Simulation summary

A thin (010)-oriented layer of Lu-Ni compound LuNi (thickness of about 8 Å, with substitution of the outermost Lu by La) was studied in HSE06 hybrid DFT, where its WF equals 2.95 eV.

Within r2SCAN+rVV10, S on the Cl site (S$_{Cl}$) in a sheet of Sn$_{2}$MnO$_{2}$Cl$_{2}$ (site fraction 1/10) (remark: not the ground state; doubtful) is found to have a WF of 5.00 eV.

Within DFT (PBEsol), Ga substituting for Al (13-fold site) in Co3CuAl4 in P4/mmm (1 in 16) is found to have a substitution energy of 0.50 eV.

A (001)-oriented surface of monoclinic BaTiO$_{3}$ (barium titanium oxide) in C2/c (film 11.9 angstroms in thickness) was studied in MACE-MPA-0 (machine-learned potential), where its surface energy per unit area equals 0.50 J m-2.

Within HSE06 hybrid DFT, a (100)-oriented surface of orthorhombic MgZn$_{2}$S$_{3}$ (magnesium zinc sulfide) in Cmc2$_{1}$ (film 17.4 angstroms in thickness) is found to have a calculated E$_{g}$ of 3.93 eV.

Within rVV10, V3CrSe8 in R-3m is found to have an enthalpy of formation of -0.57 eV/atom.

Within TM, a free-standing 2D crystal of monoclinic GaIn$_{3}$Se$_{3}$S in Pm (layer count 1) (remark: doubtful) is found to have an E$_{vac}$ − E$_{VBM}$ of 5.94 eV.

Within mBEEF, rhombohedral Li$_{4}$BaAs$_{2}$ (lithium barium arsenide) in R$\bar{3}$m is found to have a directional harmonic mean hole mass ⟨1/m$_{h}$*⟩⁻¹ of 0.467 m0.

Within TM, a (110)-oriented surface of tetragonal NiB (nickel boride) in I4$_{1}$/amd (film 6.2 angstroms in thickness) is found to have a D(E) averaged from about 0.2 eV below to about 0.2 eV above E$_{F}$ of 0.454 states/eV per atom.

Within SevenNet-0 (machine-learned potential), Ta substituting for W in WMo5Co7 in R3m (1 in 4) is found to have a substitution energy of -0.42 eV.

Within SevenNet-0 (machine-learned potential), the (11$\bar{2}$0) rhombohedral Cd$_{5}$STe$_{4}$ surface in R3m (film 6.8 angstroms in thickness) is found to have a surface energy per unit area of 0.18 J m-2.

monoclinic Ni$_{4}$Ti$_{2}$Hf$_{2}$Si$_{3}$Ge in Cm was studied in r2SCAN meta-GGA, where its enthalpy of formation equals -0.81 eV/atom.